First-principles data

| Crystal | Symmetry | Method | Largest spin moment on one atom [μB] |
|---|---|---|---|
| MnMgC₂O₆ | #148 | optB88-vdW+U | 4.634 |